DFT results

crystal	space group	case	method	remark	activation energy for net-transport (non-tracer) diffusion of Mo along the c axis at 300 °C [eV]	log10 D_Mo (cm²/s) at 100 °C, ∥ c, net transport, not tracer	log10 D_Mo (cm²/s) at 300 °C, ∥ c, net transport, not tracer	log10 D_Mo (cm²/s) at 400 °C, ∥ c, net transport, not tracer
Al<sub>5</sub>Mo	R-3c, No. 167	0.2 at.% Mo-rich	RPBE + transition-state theory with r2SCAN vibrations	the same calculation in r2SCAN missed its lab check on diffusion in compounds; a lower path may exist	2.42	-36.3	-24.8	-21.7